low-density amorphous InGaZnO₄ (4.75 g/cm³), O atom (bonded to 2 Ga and 1 Zn; 3.02 Å from the defect) at an O vacancy (charge 0; the missing O was bonded to 2 In and 1 Ga; nearest metals Ga at 1.6 Å, In at 1.8 Å, In at 2.4 Å, Ga at 3.4 Å and In at 3.6 Å) / r²SCAN (remark: such values missed their lab check; a learned potential made the glass) / quadrupole coupling C_Q of ¹⁷O 5.20 MHz / field-gradient asymmetry η 0.50
cleavage of the Ge–O bond in Ge(OH)₃-OH by aqueous HF, 3 additional explicit water molecules, 1 M etchant, associative mechanism / ωB97M-V/SMD//B3LYP-D4 (remark: this method missed its lab check) / electronic energy of the third transition state relative to the separated reactants (Ge-O breaks) -46.1 kJ/mol / electronic energy of the product complex relative to the separated reactants -59.4 kJ/mol
β-Si₃N₄, O_{N}, N site at Wyckoff 2c (3-fold axis), q = +1, without phonon–carrier scattering, defect density 1e20 cm⁻³, orientational average / PBEsol (partly with r²SCAN force constants) + T-matrix and Boltzmann transport (remark: the same calculation in r2SCAN missed its lab check on dopants that give free carriers; the defect's scattering is probably a little low; this method makes the pure crystal's conductivity far too high) / lattice thermal conductivity at 200 K 261 W/(m K) / lattice thermal conductivity at 400 K 103 W/(m K) / lattice thermal conductivity at 600 K 62.7 W/(m K)
*BF₃ → *BF₂ + *F over Mo(111) / optB88-vdW//rev-vdW-DF2 (remark: the same calculation in rev-vdW-DF2 missed its lab check) / activation barrier from the adsorbed reactant 0.32 eV / energy of the transition state relative to the gas-phase reactant -0.91 eV
the reaction Ru(acac)2* + O* → Ru(CH3C(O)CHC(CH2)O)(acac)* + OH* on Ru(10-11), acac: acetylacetonate / optB88-vdW//rev-vdW-DF2 (remark: this method puts whole depositions too far uphill) / reaction energy (each species adsorbed separately) -0.12 eV
diamond cubic Si [No. 227], O_{Si}, charge 0, C2v symmetry, atom: the defect's O, with 2 Si as neighbours / r²SCAN / single-atom (Einstein) wavenumber (stiffest axis, with all other atoms held) 757 cm-1 / single-atom (Einstein) wavenumber (middle axis, with all other atoms held) 298 cm-1 / single-atom (Einstein) wavenumber (softest axis, with all other atoms held) 210 cm-1
a-SiOC (9 at.% C, H-free, Si₄₂C₁₀O₆₄ supercell), one Ar atom / transition-state theory on rev-vdW-DF2 on r²SCAN+rVV10 geometries (remark: not checked against measurements; the glass is a bond-switching model; may hold only below about 10^5 Pa; uncertain by an order of magnitude or more; a real film may be far more permeable; in some cells the top is approximate, as no saddle converged) / log10 of the permeability in mol/(m s Pa) (dilute gas, 25 °C, median over 5 cells) -32.5
α-cristobalite SiO₂(101) surface with a coverage of 4.9 F/nm², etch step (*O)3SiF + Cl(g) → (*O)2SiClF + *O• (Cl• breaking the Si-O back bond, from the Si side), cell area 1.63 nm² / transition-state theory on rev-vdW-DF2//r²SCAN+rVV10 (remark: r2SCAN+rVV10 missed its lab check on barriers; a lower path may exist; semilocal DFT tends to lower or remove radicals' barriers; without the halogen atom's spin-orbit coupling) / log10 of the rate of crossing the barrier in s⁻¹ (from the gas at 1 Torr, per free site, 25 °C) -11.8 / log10 of the rate of crossing the barrier in s⁻¹ (from the gas at 1 Torr, per free site, 250 °C) -4.8 / log10 of the rate of crossing the barrier in s⁻¹ (from the gas at 1 Torr, per free site, 600 °C) -1.0
a-In–Ga–Zn–O with cation ratio In:Ga:Zn = 3:1:1, In atom (neighbours O at 2.02, 2.07, 2.18 and 2.42 Å; nearest metal In at 3.15 Å; 2.07 Å from the defect) with the most spin in its sphere at an O vacancy (charge +1; the missing O was bonded to 4 In; nearest metals In at 1.9 Å, In at 2.1 Å, In at 2.3 Å, In at 2.8 Å and Zn at 3.8 Å) / LAK on r²SCAN geometries (remark: not checked against measurements; a learned potential made the glass; the structure isn't a minimum in HSE06; the isotropic part lacks core polarization; this form is never the stable one in HSE06) / isotropic ¹¹⁵In hyperfine coupling 2052 MHz / principal ¹¹⁵In hyperfine value (smallest in size) 1974 MHz / principal ¹¹⁵In hyperfine value (middle in size) 1978 MHz / principal ¹¹⁵In hyperfine value (largest in size) 2205 MHz
OH-terminated m-HfO₂(-111) (terminal OH: 2.3 nm⁻², bridging OH: 2.3 nm⁻²), surface Hf atom (bonded to 6 O, and to Cl of the adsorbate; 1.6 Å below the adsorbate-free surface's top heavy atom; one of 2 alike) beside intact adsorbed HfCl4, areal coverage of 0.76 per square nanometer / r²SCAN on r²SCAN+rVV10 geometries (remark: partly dissociated, with a bond stretched by over 18%; at best metastable, as a reacted form is lower; a bond of the surface opens) / Bader charge of Hf (ground state) 2.64 e / Bader charge of Hf (with the core hole, counting its charge) 2.77 e / range of the initial-state Hf 4f7/2 shifts over the like atoms (highest less lowest) 0.25 eV
amorphous TiO₂ surface with an OH density of 4.1 nm⁻², tricarbonyl(1,3-cyclohexadiene)ruthenium adsorbed, surface cell area 1.46 nm² / HSE06-D3(BJ)//r²SCAN+rVV10 (remark: not checked against measurements; one patch of a glass that a learned potential made) / molecular adsorption energy (negative if bound) -1.12 eV
Al₂O₃ (amorphous, 7.2 surface F per nm²), surface F atom (bonded to Al; 0.5 Å below the surface's top heavy atom; one of 2 alike) / HSE06 ΔSCF on r²SCAN+rVV10 geometries (remark: its lab check passed, but had no case like this; one small patch, and a learned potential made the glass; the surface is metastable, as it has a lower form) / core-level F 1s binding energy (from the vacuum level, calibrated to one measured line) 690.48 eV
cubic Fe [No. 229], brittle cleavage along a (110) sheet of Cu solutes occupying Fe lattice sites, Cu in the uncleaved crystal, Cu areal density 4.55 nm⁻², i.e. 1 per 4 primitive 2D cells, uncharged cell, interlayer spacing 1.97 Å at the cut / PBEsol / Bader charge of Cu -0.24 e / shortest Cu-Fe distance 2.415 Å / magnetic moment of Cu 0.10 μB / expansion normal to the sheet 0.03 Å
In [I4/mmm] / r²SCAN (remark: not checked against measurements) / share of the projected density of states at the Fermi level (In s orbitals) 30 % / share of the projected density of states at the Fermi level (In p orbitals) 68 % / share of the projected density of states at the Fermi level (In d orbitals) 2 %
InP (F-43m) with S on 3.12% of the P sites (6.1×10²⁰ cm⁻³), periodic array of neutral dopants, at the undoped r2SCAN+rVV10 lattice, no spin-orbit coupling / HSE06 on r²SCAN geometries (remark: this method missed its lab check; the sampled k-points may miss some valleys) / optical effective mass of the electrons 0.273 m_e / unscreened plasma energy 1.76 eV
gas-phase ion-pair formation e⁻ + SnF(dmamp) → Sn(dmamp)⁺ + F⁻ + e⁻, dmamp: 1-dimethylamino-2-methyl-2-propoxo / B2GP-PLYP-D3(BJ)//ωB97X-D3(BJ) (remark: not checked against measurements) / thermochemical threshold energy at 0 K 7.36 eV
Ga + Rh system (two neutral atoms in free space), lowest state found, impact parameter b = 0, vs. Ecm / scalar-relativistic PBE0 (remark: not checked against measurements) / distance of closest approach (at 1 eV) 1.745 Å / distance of closest approach (at 3 eV) 1.671 Å / distance of closest approach (at 10 eV) 1.523 Å / distance of closest approach (at 30 eV) 1.331 Å / distance of closest approach (at 100 eV) 1.085 Å / distance of closest approach (at 300 eV) 0.847 Å
Mo/Rh(100), single adatom at a close-packed step / r²SCAN+rVV10 (remark: the program warned about an electronic state; the slab's magnetism may be an artefact) / energy at the step's foot relative to the terrace -0.347 eV
zinc-blende GaAs [F-43m], O on As's site next to Si on Ga's site, charge +2, atom: O with 1 Si at 1.63 Å and 1 Ga at 1.99 Å, part of the defect / r²SCAN / Bader charge of O (ground state) -1.47 e
H interstitial in amorphous In-Zn-O (In:Zn = 2:1), model 1 (168 atoms/cell) / r²SCAN + transition-state theory (remark: a learned potential made the glass; the activation energy is too high, to judge by measurements) / activation energy of the defect's diffusivity (charge +1, 100 to 400 °C) 1.16 eV / log10 of the diffusivity's Arrhenius prefactor in cm²/s (charge +1, 100 to 400 °C) -1.2
the gas-phase reaction Li(iPr-amd) + H2O → Li(OH) + HiPr-amd, iPr-amd: N,N'-diisopropylacetamidinato / ωB97M-V//PBE0-D3(BJ) (remark: not checked against measurements) / reaction enthalpy at 298 K 33.5 kJ/mol / Gibbs energy of reaction at 298 K and 1 bar 30 kJ/mol / Gibbs energy of reaction at 500 K and 1 bar 27 kJ/mol / Gibbs energy of reaction at 700 K and 1 bar 24 kJ/mol
atomic chlorine (one atom) on a pristine freestanding monolayer h-BN nanosheet, where the atom lands / r²SCAN+rVV10 / harmonic wavenumber of the guest with the sheet held still (highest mode) 143 cm-1
gas-phase oxygen atom transfer reaction PtCl₂(CO) + N₂O → PtOCl₂(CO) + N₂ / transition-state theory with Eckart tunneling on ωB97M-V//ωB97X-D3(BJ) (remark: this method missed its lab check on rates; needs a change of spin, so may be far slower; strong spin-orbit coupling is left out) / log10 of the rate constant in cm³ molecule⁻¹ s⁻¹ (100 °C, singlet path, high-pressure limit) -28.1 / log10 of the rate constant in cm³ molecule⁻¹ s⁻¹ (200 °C, singlet path, high-pressure limit) -24.8 / log10 of the rate constant in cm³ molecule⁻¹ s⁻¹ (300 °C, singlet path, high-pressure limit) -22.7 / log10 of the rate constant in cm³ molecule⁻¹ s⁻¹ (400 °C, singlet path, high-pressure limit) -21.1
second intermediate in the aqueous cleavage of the Si-N bond of Si(NHSiH3)(NH2)2-NHSiH3 (a cluster model of silicon nitride) by acid hydrolysis with H3O⁺, 3 further explicit waters, etchant at 1 mol/L, associative path; at this point: adduct / ωB97M-V/SMD//B3LYP-D4 / Si-N Wiberg bond order (bond to the leaving group) 0.70 / intrinsic atomic orbital charge on the central Si 1.74 e / intrinsic atomic orbital charge on the leaving N -1.18 e / Si-O Wiberg bond order (new bond) 0.77